{"compound": "amorphous InGaZnO4 (bare surface)", "system": "etch step *ZnF + HF(g) → *ZnF-F + H (on 1 O) (HF splitting its H-F bond; once the site has reacted with 1 HF), at a site with one Zn that starts bonded to F at 1.96, O at 1.96, O at 1.98 and O at 2.04 Å, 1.16 nm² cell", "method": "r2SCAN+rVV10", "remark": "one patch of a glass that a learned potential made; the reference surface relaxed to a lower form", "ΔZPE_ads (before reaction) [eV]": 0.05, "ΔZPE_rxn (separated reactants → product) [eV]": 0.06}
{"compound": "monoclinic hafnium oxide", "space_group": "P21/c", "system": "carbon-vacancy pair (C_O–V_O), charge -1, spin 1/2, on the O site with 4 Hf at a mean 2.20 Å and the O site with 3 Hf at a mean 2.08 Å, about C1 symmetry, nucleus: Hf with 6 O at 2.09 to 2.29 Å and 1 C at 2.17 Å, 6.12 Å from the atom with the most spin", "method": "r2SCAN on HSE06 geometries", "remark": "hardly checked against measurements for such a metal; the orbital term is left out, and may be large; the isotropic part lacks core polarization", "¹⁷⁷Hf Fermi contact hyperfine interaction [MHz]": 29.3, "b(¹⁷⁷Hf) in A∥ = a + 2b [MHz]": 1.37}
{"compound": "ditantalum silicide", "space_group": "I4/mcm", "system": "Si_Ta–V_Ta defect complex", "method": "RPBE", "remark": "the same calculation in r2SCAN missed its lab check on diffusion in compounds; a lower path may exist", "E_m in the basal plane [eV]": 3.54, "activation enthalpy of diffusion perpendicular to c, ΔH_f + ΔH_m, at stoichiometry and 300 °C [eV]": 7.70, "basal-plane migration barrier relative to the lowest metastable state on the path [eV]": 2.97, "c-axis migration barrier [eV]": 3.18, "E_a of diffusion along [001], formation energy included, stoichiometric material at 300 °C [eV]": 7.34, "migration barrier along the c axis relative to the lowest metastable state on the path [eV]": 2.75}
{"compound": "electron-impact dissociative attachment of FeOCl2 gas forming FeOCl and Cl⁻", "method": "r2SCAN-D4//ωB97X-D3(BJ)", "remark": "not checked against measurements; the double hybrid and the other functionals disagree; a ground state's spin is unsure", "thermodynamic energy threshold E_thr at 0 K [eV]": -0.67}